First-principles data

Q: What does r2SCAN give for PdCu2Ga8 in C2/m?
A: The bare intraband plasma frequency ħω_p is 6.85 eV, the minimum unscreened ħω_p over polarizations is 5.97 eV, the first (lowest) plasmon energy is 14.02 eV, the plasmonic quality factor −ε_1/ε_2 at 633 nm is 0.96, the opaque-surface solar absorptance α_sol is 19 % and the visible light transmittance of a 10 nm film is 13 %.